Simulation summary

At the r2SCAN+D3(BJ) level, ordered Si0.75Ge0.25S [Cm, #8] (remark: doubtful: the gap is so narrow that the bands may be inverted) shows a CBM effective mass of 0.26 m_e.

At the BEEF-vdW level, RhAsTe [Pca21] shows a CBM effective mass of 1.27 m_e.

At the MS0 level, ScLiK2Cl6 [I4/m, #87] (remark: doubtful) shows a CBM effective mass of 3.57 m_e.

According to HSE, CsBr2F [P4/mmm] has a CBM effective mass of 0.43 m_e.

According to r²SCAN, MoCs2OF5 [I4mm, #107] has a CBM effective mass of 5.58 m_e.

According to PBEsol+D3(BJ), SbTeCl [P3m1, #156] has a CBM effective mass of 0.16 m_e.

According to GGA-PBEsol, InAlGa6As7Sb [Cm, #8] (remark: doubtful: the gap is so narrow that the bands may be inverted) has a CBM effective mass of 0.03 m_e.

At the r²SCAN level, ordered AlP0.25As0.75 [P3m1, #156] shows a CBM effective mass of 0.35 m_e.